Calculated properties

compound	space group	case	theory	remark	result
BaHSeI	Cmc21, orthorhombic	-	HSE06	-	calculated E_g 4.35 eV
Ti3MoSi4	Cmc21	Ge substituting for Si (site 3 of 3), 6.25% Ge	r2SCAN	-	density of electronic states g(E) within roughly 0.4 eV on either side of the Fermi level 0.553 states/eV per atom
Nb3TaHf4N8	Pm, monoclinic	neutral Hf vacancy (VHf) (site 2 of 4), supercell size: 32 atoms, reference: pure elements	PBEsol	-	energy of formation 3.77 eV
Sc5SiTe4	I4/m, tetragonal	Al at the Si position (AlSi), 1-in-4 replacement	PBEsol	-	density of electronic states g(E) within roughly 0.4 eV on either side of the Fermi level 0.536 states/eV per atom
lead iodide	-	atomically thin sheet	HISS	-	conduction band minimum below the vacuum level 3.82 eV
RhClI2	-	Te at the I position (TeI) in a sheet, 1-in-16 replacement	N12	-	total magnetic moment per cell 1 μB; largest atomic spin magnetic moment 0.325 μB
Ni2CuTe6	C2/m	-	rVV10	-	enthalpy of formation -0.11 eV/atom
PtCoFe	I4mm, tetragonal	-	HSE12s	-	calculated E_g 0.00 eV
AlCuZr(10-10)	P-62m, hexagonal	t_film = 5.7 Å	HSEsol	-	calculated E_g 0.00 eV
SnIn2Au6	C2/m, monoclinic	-	HSE06	-	density of electronic states g(E) within roughly 0.2 eV on either side of the Fermi level 0.262 states/eV per atom
hexagonal lithium peroxide	-	Zr at the Li position (ZrLi) (site 2 of 2), 1-in-16 replacement	WC	-	total magnetic moment per cell 3 μB; largest atomic spin magnetic moment 0.408 μB
RhAuCu14	Amm2	-	r2SCAN	-	density of electronic states g(E) within roughly 0.4 eV on either side of the Fermi level 0.368 states/eV per atom
MoWS4	Pc, monoclinic	atomically thin sheet, 1L	GLLB-SC	-	orientationally averaged effective hole mass (harmonic average) 0.476 m0
AlGa3P2As2	Amm2, orthorhombic	neutral As self-interstitial (As_i), supercell size: 32 atoms, reference: pure elements	PBEsol	-	energy of formation 3.13 eV
SnSr2I6	R-3m, rhombohedral	Bi at the Sn position (BiSn), 1-in-4 replacement	MVS	-	total magnetic moment per cell 1.008 μB; largest atomic spin magnetic moment 0.422 μB
La2SrBaF10	I4/mmm, tetragonal	-	HSE06	doubtful: the cell and its end members may not have kept one structure	mixing energy relative to BaLaF5 and SrLaF5 in the P4/mmm structure 3.209 meV per atom
Zn3Cd2SeSTe3	Cm, monoclinic	-	PET-MAD-S 1.6+D3(BJ) (machine-learned potential)	-	enthalpy of formation -0.63 eV/atom
Sc6Sb3AsSe2	C2/m	-	PET-OMat-S (machine-learned potential)	-	enthalpy of formation -1.23 eV/atom
NpOS	P4/nmm, tetragonal	-	TM	doubtful: it includes the strain energy of another functional's geometry	enthalpy of formation -2.40 eV/atom
SiGe(001)	Fmmm, orthorhombic	H-terminated 14.6 Å slab	PBEsol	-	calculated E_g^dir 0.500 eV
inverse Heusler GaFeMn2(110)	F-43m, cubic	t_film = 6.0 Å	HSE06	-	magnetic moment 2.59 μB per atom
Hf3Te	I-4	(110) surface, 7.9 Å film	MS1	-	calculated E_g 0.00 eV
ScGaAlInN4	Pm	-	PBEsol	-	volume per atom 12.8 Å3/atom
Zn2Ni3W(101)	P4/mmm, tetragonal	t_film = 7.7 Å	HSE06	doubtful: it includes the strain energy of another functional's geometry	surface energy 2.31 J m⁻²